DFT results

Compound & System & Theory & Remark & Result \\
\hline
the reaction CCHCHCO* → CCHCHC* + O* on Rh(111) precovered with 6.0 O per nm² & 1.01 nm² cell & RPBE//rev-vdW-DF2 & the layer rearranges into a higher form than its reference, and a lower one may exist & activation barrier from the adsorbed reactant 2.60 eV; reverse activation barrier from the separately adsorbed products 1.57 eV; energy of the transition state less that on the clean surface, both relative to the gas 1.60 eV \\
the reaction Ir(EtCp)(cod)* → Ir(cyclo[C(CHCH3)CHCHCHCH])(cod)* + H* on Ir(111) precovered with 0.6 (EtCp) per nm² & 1.61 nm² cell, cod: 1,5-cyclooctadiene & optB88-vdW//rev-vdW-DF2 & the same calculation in rev-vdW-DF2 missed its lab check on clean surfaces' barriers & activation barrier from the adsorbed reactant 0.95 eV \\
the reaction Ru(CH3CH)Cp(CO)2* → RuCp(CO)2* + CH3CH* on Ru(10-15) & - & r2SCAN+rVV10//rev-vdW-DF2 & the same calculation in rev-vdW-DF2 missed its lab check & activation barrier from the adsorbed reactant 0.00 eV \\
dissociation of adsorbed RhCl(PF₃) into adsorbed Rh(PF₃) and an adsorbed Cl atom on Si-terminated MnP-type RhSi(011) (axes b < a < c) & - & r2SCAN+rVV10//rev-vdW-DF2 & the same calculation in rev-vdW-DF2 missed its lab check & activation barrier from the adsorbed reactant 0.43 eV \\
elementary step SiH$_{3}$I* → SiH$_{2}$I* + H* on the Ni-terminated (100) surface of δ-Ni$_{2}$Si (axes b < a < c) & - & rev-vdW-DF2 & this method missed its lab check; it probably has a faster way to split & activation barrier from the adsorbed reactant 0.01 eV; energy of the transition state relative to the gas-phase reactant -2.30 eV \\
dissociation of adsorbed SiCl$_{2}$N(CH$_{3}$)$_{2}$ into SiClN(CH$_{3}$)$_{2}$* and Cl* on Si-terminated NiSi$_{2}$(111) & - & optB88-vdW//rev-vdW-DF2 & the same calculation in rev-vdW-DF2 missed its lab check & activation barrier from the adsorbed reactant 0.68 eV \\
reaction Mo((CH3)3CN)2(N(CH3)2)2* → Mo((CH3)3CN)(N(CH3)2)2* + (CH3)3CN* on Mo(110) precovered with 4.6 O per nm² & 1.75 nm² cell & RPBE//rev-vdW-DF2 & the reactant is unbound in this method, so this means little & activation barrier from the adsorbed reactant 0.30 eV \\
step c-[CH$_{2}$CH$_{2}$CH$_{2}$CH$_{2}$CH$_{2}$CH$_{2}$CH$_{2}$CH](ad) → c-[CH$_{2}$CH$_{2}$CH$_{2}$CH$_{2}$CH$_{2}$CH$_{2}$CHCH](ad) + H(ad) on the Si-terminated (011) facet of IrSi (b < a < c) & - & optB88-vdW//rev-vdW-DF2 & the same calculation in rev-vdW-DF2 missed its lab check & activation barrier from the adsorbed reactant 1.03 eV \\
decomposition of adsorbed SiH$_{2}$N(C(CH$_{3}$)(NCH$_{3}$))(CH$_{3}$) to adsorbed SiHN(C(CH$_{3}$)(NCH$_{3}$))(CH$_{3}$) and adsorbed H over the Ni/Si-terminated (111) surface of NiSi & - & r2SCAN+rVV10//rev-vdW-DF2 & the same calculation in rev-vdW-DF2 missed its lab check; the barrier may be too low, as DFT didn't follow the whole path & activation barrier from the adsorbed reactant 0.74 eV \\
bond scission of adsorbed Si$_{3}$H$_{8}$ that gives SiH$_{3}$SiH$_{2}$* and SiH$_{3}$* on Si-terminated MoSi$_{2}$(112) with the tetragonal crystal structure & - & r2SCAN+rVV10//rev-vdW-DF2 & the same calculation in rev-vdW-DF2 missed its lab check & activation barrier from the adsorbed reactant 0.50 eV; energy of the transition state relative to the gas-phase reactant -0.03 eV \\
decomposition of adsorbed (CH$_{3}$)$_{3}$CNH$_{2}$ to adsorbed CH$_{3}$C(CH$_{3}$)CH$_{3}$ and adsorbed NH$_{2}$ on N/Ti-terminated TiN(100) & - & RPBE//rev-vdW-DF2 & - & activation barrier from the adsorbed reactant 1.69 eV; energy of the transition state relative to the gas-phase reactant 1.59 eV \\
reaction Al(N(CH3)2)(EtCp)* → Al(EtCp)* + N(CH3)2* on Al/Co-terminated CoAl(110) & - & rev-vdW-DF2 & this method missed its lab check & activation barrier from the adsorbed reactant 0.92 eV \\
the reaction CH2CH* → C2H2* + H* on Al-terminated Al3Ti(110) & - & optB88-vdW//rev-vdW-DF2 & the same calculation in rev-vdW-DF2 missed its lab check & activation barrier from the adsorbed reactant 0.66 eV \\
reaction CuI* → Cu* + I* on Al-terminated θ-CuAl2(001) precovered with 10.9 Al per nm² & 1.46 nm² cell & RPBE//rev-vdW-DF2 & an adsorbed state may be short-lived; it may split as it lands; the saddle has no imaginary mode on a rigid slab & activation barrier from the adsorbed reactant 0.29 eV \\
the reaction CH3CHO* → CH3CO* + H* on Al-terminated RuAl(100) & - & rev-vdW-DF2 & this method missed its lab check & activation barrier from the adsorbed reactant 0.69 eV; energy of the transition state relative to the gas-phase reactant -0.99 eV \\
the reaction RhH(PF3)4* → Rh(PF3)4* + H* on Al/Rh-terminated RhAl(110) & - & r2SCAN+rVV10//rev-vdW-DF2 & the same calculation in rev-vdW-DF2 missed its lab check; further bonds break past the saddle & activation barrier from the adsorbed reactant 0.07 eV; energy of the transition state relative to the gas-phase reactant -0.65 eV \\